First-principles data

Cu2AuSbSe4 in I-42m | vdW-DF2 | formation energy -0.15 eV/atom
Pb$_2$Sn$_4$SeTe$_5$ in P3m1, #156 | PET-OMat-S (machine-learned potential) | formation energy -0.36 eV/atom
Cu$_2$Au$_4$Sc$_2$B in I4/mmm, #139 | r²SCAN+SOC | formation energy -0.30 eV/atom
Ga$_4$AlN$_5$ in I4/m, #87 | r2SCAN meta-GGA | formation energy -0.42 eV/atom
Sn3Si11 in I-4m2 | HSE06 hybrid DFT (remark: doubtful: it includes the strain energy of another functional's geometry) | formation energy 0.12 eV/atom
Sc2Se3 in P21/m | DFT-LDA | formation energy -1.72 eV/atom
Y$_3$LaSb$_2$Se$_2$ in Pm, #6 | r2SCAN meta-GGA | formation energy -1.76 eV/atom
AuNbTiTa in P4mm, #99 | SOGGA11 | formation energy -0.21 eV/atom
Be$_7$CdS$_5$Se$_3$ in P3m1, #156 | r²SCAN+D3(BJ)-ATM (remark: doubtful: it includes the strain energy of another functional's geometry) | formation energy -1.03 eV/atom
Au3GeBi2 in I4/mmm | r²SCAN+SOC | formation energy 0.15 eV/atom
MgInZr8Cu2 in I4/mmm | HSE06 hybrid DFT | formation energy -0.15 eV/atom
VLi$_2$KO$_4$ in I$\bar{4}$2m, #121 | DFT (PBEsol) | formation energy -2.31 eV/atom
barium gallate in C2, #5 | r2SCAN meta-GGA | formation energy -2.44 eV/atom
cadmium cyanamide in C2/m, #12 | r²SCAN+rVV10 | formation energy -0.07 eV/atom
ThMg$_2$S$_4$ in Cmmm, #65 | r2SCAN meta-GGA | formation energy -1.77 eV/atom
RbKSiF$_2$Cl$_4$ in Cm, #8 | r²SCAN+D3(BJ) (remark: doubtful: it includes the strain energy of another functional's geometry) | formation energy -2.33 eV/atom
Al$_2$Ti$_6$As in P$\bar{6}$2m, #189 | rSCAN (remark: doubtful: it includes the strain energy of another functional's geometry) | formation energy -0.53 eV/atom
Zn$_4$CdBeS$_2$TeSe$_3$ in P1, #1 | r²SCAN+D3(BJ) (remark: doubtful: it includes the strain energy of another functional's geometry) | formation energy -0.81 eV/atom
ZnSr$_2$Ba in P4mm, #99 | WC (remark: doubtful: it includes the strain energy of another functional's geometry) | formation energy -0.07 eV/atom
BiCdCaK$_2$Sb in I2$_1$2$_1$2$_1$, #24 | r2SCAN meta-GGA | formation energy -0.75 eV/atom
Mo2SSeTe2 in R3m, No. 160 | rVV10 | formation energy -0.44 eV/atom
InLa$_2$N in P6$_3$/mmc, #194 | AM05 (remark: doubtful: it includes the strain energy of another functional's geometry) | formation energy -0.82 eV/atom
In3P2Sb in P3m1 | DFT (PBEsol) | formation energy -0.11 eV/atom
InCdMoF$_6$ in P312, #149 | LAK (remark: doubtful: it includes the strain energy of another functional's geometry) | formation energy -2.58 eV/atom
AuCa$_2$N in R$\bar{3}$m, #166 | r2SCAN meta-GGA | formation energy -0.92 eV/atom
Hg$_2$Pb$_2$Se$_3$Te in P3m1, #156 | SevenNet-l3i5 (machine-learned potential) | formation energy -0.27 eV/atom
Ba$_2$TlCsBr$_6$ in R3, #146 | r2SCAN meta-GGA | formation energy -2.19 eV/atom
AgLaCdCa in P4mm, #99 | r²SCAN+SOC | formation energy -0.33 eV/atom
LuCaS$_2$ in P4/mmm, #123 | LAK | formation energy -2.17 eV/atom
Ru$_3$Sb in P6$_3$/mmc, #194 | HSE06 hybrid DFT (remark: doubtful: it includes the strain energy of another functional's geometry) | formation energy 0.17 eV/atom
Ni$_2$MnGd$_2$ in Immm, #71 | DFT (PBEsol) | formation energy -0.24 eV/atom
AlIn3N2PAs in Cm | PET-OMat-S (machine-learned potential) | formation energy -0.12 eV/atom